First-principles data

At the DD-PBE0 level, interstitial hydrogen in amorphous indium gallium zinc oxide (In:Ga:Zn = 1:1:4) (remark: a learned potential made the glass; not checked against measurements; only 11 of 24 sites gave a value; in r2SCAN it would probably ionise first at some sites; a larger cell would probably lower r2SCAN's barrier at most sites) shows a standard deviation over sites of the lowest single-hop barrier (charge -1, from H on metal to a hydroxyl) of 0.24 eV.

According to r2SCAN-D4//ωB97X-D3(BJ), Ru(CO)<sub>4</sub>(OH<sub>2</sub>)(g) dissociating to Ru(CO)<sub>4</sub>(g) and H<sub>2</sub>O(g) (remark: not checked against measurements) has a bond dissociation energy at 0 K of 0.37 eV.

According to r2SCAN+rVV10//rev-vdW-DF2, the surface step NH<sub>3</sub>* + O* ⟶ NH<sub>2</sub>* + OH* on NbSi<sub>2</sub>(10-12) terminated by Si (remark: the same calculation in rev-vdW-DF2 missed its lab check; the surface itself rearranges; the barrier may be too low, as DFT didn't follow the whole path) has an activation barrier from the separately adsorbed reactants of 0.57 eV.

According to r2SCAN+rVV10, Al/Ta co-doped tetragonal ZrO<sub>2</sub> (P42/nmc) with 3.12% Al and 3.12% Ta on the cation sites (stress-free, one quasi-random Zr30AlTaO64 cell) has an effective coordination number of O of 3.1 and a mean bond length of O of 2.126 Å.

At the rev-vdW-DF2 level, HF(ads) → F(ads) + H(ads) on Mo(110) with 7.1 F atoms per nm² preadsorbed (1.12 nm² cell) shows a F-H distance in the transition state (breaking bond) of 1.21 Å, a magnitude of the transition state's imaginary frequency (rigid slab) of 1019 cm-1, a net Bader charge on the adsorbate in the transition state of -0.43 e and a zero-point correction to the forward barrier of -0.16 eV.

At the r2SCAN + T-matrix and Boltzmann transport level, Fe on Ga's site in zinc-blende GaAs (F-43m) (neutral, 5 unpaired electrons, 1e20 defects/cm³) (remark: this method missed its lab check; leaves out scattering by the defect's spin or reorientation; the change in the bonds probably reaches beyond the atoms calculated) shows a mean phonon-defect scattering rate from the mass change alone (0.5 THz) of 0.00044 ns⁻¹, a mean phonon-defect scattering rate from the mass change alone (1 THz) of 0.0084 ns⁻¹, a mean phonon-defect scattering rate from the mass change alone (1.5 THz) of 0.063 ns⁻¹, a mean phonon-defect scattering rate from the mass change alone (2 THz) of 0.48 ns⁻¹, a mean phonon-defect scattering rate from the mass change alone (3 THz) of 2.1 ns⁻¹ and a mean phonon-defect scattering rate from the mass change alone (4 THz) of 0.33 ns⁻¹.

At the PBE0-D3(BJ)//ωB97X-D3(BJ) level, the gas-phase reaction Hf(CH3)2Cp2 + Si(O)(OSiH3)2 → Hf(OSi(OSiH3)2(cyclo[CHCHCHCHCH]))(CH3)2Cp (second reactant: a molecular model of a silanone, which is an Si=O; surface modeled: silica) (remark: not checked against measurements) shows an activation enthalpy at 298 K (from separated reactants, singlet path) of -11.7 kJ/mol.

At the r2SCAN+rVV10 level, a free-standing (110) film of 4 cation layers cut from rutile (P42/mnm) TiO2 (2×1 cell, with 2 × (O replaced by 2 F) on each face per 38 Å² cell) (remark: not checked against measurements) shows an effective coordination number in cation layer 1 (counted from the surface, mean of both faces) of 5.6 and an effective coordination number in cation layer 2 (counted from the surface, mean of both faces) of 5.8.

At the transition-state theory on HSE06-D3(BJ)//r2SCAN+rVV10 level, the reaction O-H* + MoCl5 → O-MoCl4* + HCl at a full inhibitor layer of iodoethane (bound by EtI + H* → C2H5* + HI; 4.5 per nm²) on amorphous Al2O3 with 7.2 OH per nm² (1.11 nm² cell, gas at 10 Pa) (remark: not checked against measurements; from a constrained structure, not a true saddle; one patch of a glass that a learned potential made; the slab has a lower form; with estimated vibrations) shows a Arrhenius activation energy of the reaction from the adsorbed state (400 °C) of 1.56 eV, a log10 of the rate constant of the reaction from the adsorbed state in s⁻¹ (400 °C) of 1.5 and a log10 of the reaction probability per collision (400 °C) of -9.0.

According to DFT (r2SCAN), an interstitial O<sub>2</sub> molecule in a-InZnO with In:Zn = 1:2 (at a site beside a void where it rests at charge -1 as a superoxide ion, with O bonded to Zn at 2.08 Å, Zn at 2.15 Å, Zn at 2.49 Å, and O bonded to In at 2.22 Å, In at 2.47 Å) (remark: a learned potential made the glass; not checked against measurements, and a related check on crystals missed; one site in one model; includes a lasting rearrangement of the glass) has a transition level below conduction band (-1/-2) of 0.23 eV.

At the DFT (r2SCAN) level, an O atom (bonded to 2 In and 2 Ga; to 2 In and 1 Ga without the defect; 3.47 Å from the defect) at interstitial H (charge -1; as a hydroxyl; nearest metals Ga at 2.3 Å, Ga at 2.6 Å, Ga at 2.7 Å, In at 2.8 Å and Ga at 3.1 Å) in amorphous In-Ga oxide (In:Ga = 1:2) (remark: not checked against measurements; a learned potential made the glass; metals trap two of the electrons, and in HSE06 such forms are almost never as stable as charge +1; includes a lasting rearrangement of the glass; without the cell's charged background, about 0.2 eV higher per unit of positive charge; with the core hole its sign may differ) shows an initial-state O 1s binding-energy shift (relative to its element's mean in the defect-free film) of 0.26 eV and an initial-state O 1s binding-energy shift (relative to the same atom without the defect) of 0.70 eV.

At the PBEsol ΔSCF on r2SCAN+rVV10 geometries level, a C atom (in CH3; bonded to 3 H, and to Si of the surface) of reacted AlHMe2 (split into CH3Al (on Co and Si), H (on Co and Si) and CH3 (on Si)) on bare CoSi2(111), ending in a Si-Co-Si trilayer (coverage 0.91 per nm²) (remark: not checked against measurements; other products may be lower) shows a core-level C 1s binding-energy shift (relative to C bonded to 3 H and Al in gaseous AlHMe2, after adding the adsorbate-free surface's work function) of -1.22 eV.

According to DFT-PBEsol, the polar Pca2₁ phase of ZrO<sub>2</sub> with 3.12 cat.% Y and F on 1.56% of anion sites (stress-free, one quasi-random Zr31YO63F cell) (remark: not checked against measurements) has a Hill bulk modulus of 205 GPa and a Hill shear modulus of 102 GPa.

According to r2SCAN+rVV10, HfO<sub>2</sub>:(Sc,Ta) in the polar Pca2₁ phase, on 3.12% and 3.12% of cation sites respectively (stress-free, one quasi-random Hf30ScTaO64 cell, single domain, axis 1 the long one and 3 along the polarization as counted from fluorite) (remark: not checked against measurements) has a piezoelectric constant d33 of -2.0 pm/V, a piezoelectric constant d31 of -2.7 pm/V, a piezoelectric constant d32 of -1.8 pm/V, a piezoelectric constant d15 of -2.5 pm/V, a piezoelectric constant d24 of 6.5 pm/V and a piezoelectric constant d33,f of a clamped film (along c) of -3.41 pm/V.

At the rev-vdW-DF2 level, the SiHI* ⟶ SiI* + H* dissociation on the mixed Ru/Si-terminated (110) facet of RuSi (CsCl type) (remark: this method missed its lab check) shows an activation barrier from the adsorbed reactant of 0.32 eV.

At the r2SCAN + harmonic transition-state theory level, ordinary oxygen site in the vicinity of the interface of amorphous SiO<sub>2</sub> on amorphous InGaZnO<sub>4</sub> (5.6 Å into the amorphous SiO2 from interface 1, total charge +1, reaction: O-H → H on another O, sought towards the channel's middle) (remark: one path at one site in one model; only H's modes are counted; no tunnelling; not checked against measurements) shows a kinetic isotope effect on the forward rate, hydrogen over deuterium (at 125 °C) of 4.0 and a kinetic isotope effect on the forward rate, hydrogen over deuterium (at 400 °C) of 2.5.